Calculated properties

Formula & Symmetry & Functional & Remark & Formation energy per atom [eV/atom] \\
\hline
KNa$_2$YCl$_6$ & R3 & LDA & - & -2.22 \\
CoCuAuAgSn$_4$ & Cm & PET-OMat-S (machine-learned potential) & - & -0.06 \\
TaMoS$_2$Te$_2$ & R3m & MACE-MPA-0 (machine-learned potential) & doubtful: it includes the strain energy of another functional's geometry & -0.56 \\
YScTl$_2$Se$_4$ & P2/m & HSE06 & - & -1.50 \\
NiCu$_5$ & R32 & r²SCAN & - & 0.03 \\
Ag2PtI3Br & Amm2 & r²SCAN & - & -0.28 \\
MgCdSTe & R3m & GGA-PBEsol & - & -0.75 \\
BaW$_2$O$_6$ & P$\bar{3}$1m & WC & doubtful: it includes the strain energy of another functional's geometry & -2.29 \\
MoCo$_4$Ga$_3$ & P4/mmm & OFR2 & - & -0.20 \\
Cr$_3$Ni & Pm$\bar{3}$n & r²SCAN & - & 0.31 \\
TaMo$_3$Se$_7$Te & P3m1 & r2SCAN+D3(BJ) & - & -0.72 \\
Cd2HgS2Te & Cm & WC & - & -0.46 \\
SrPbSSe & R3m & LDA & - & -1.49 \\
Fe$_6$IrGa & R$\bar{3}$m & GGA-PBEsol & - & -0.05 \\
LiSeAsS & Cm & LDA & doubtful: it includes the strain energy of another functional's geometry & -0.65 \\
Co$_5$Te$_8$ & C2/m & N12 & doubtful: it includes the strain energy of another functional's geometry & -0.30 \\
SbAlO$_3$ & R3m & AM05 & - & -2.13 \\
LaCuSe2 & P63/mmc & SevenNet-0 (machine-learned potential) & - & -1.14 \\
Ti$_2$V$_2$C$_3$ & R$\bar{3}$m & r²SCAN & - & -0.69 \\
Ni3AuSn2 & P6/mmm & PET-OMat-S (machine-learned potential) & - & -0.14 \\
Pt$_4$CuAl$_3$ & P2/m & r²SCAN & - & -0.87 \\
Fr$_3$Na$_2$AgSbP & R3m & GGA-PBEsol & - & -0.23 \\
CrTiTaC3 & Imm2 & RPA@PBEsol & doubtful: it includes the strain energy of another functional's geometry & -0.50 \\
Hf$_3$Mn$_2$Pd & P4/mmm & optB88-vdW & doubtful: it includes the strain energy of another functional's geometry & -0.43 \\